With r2SCAN, we obtain for Ga on Si's site next to interstitial Fe in diamond cubic Si (Fd-3m) (net spin 4 μB at charge +1 and 3 μB at charge 0) (remark: such values missed their lab check) a relaxation energy in charge state +1, from the equilibrium geometry of charge state 0 of 0.06 eV, a S_HR in charge state +1, from the geometry of charge state 0 of 3.4, an effective mode energy in charge state +1, one-dimensional +1/0 configuration coordinate of 17 meV, a relaxation energy in charge state 0, from the equilibrium geometry of charge state +1 of 0.07 eV, a S_HR in charge state 0, from the geometry of charge state +1 of 3.9 and an effective mode energy in charge state 0, one-dimensional +1/0 configuration coordinate of 18 meV.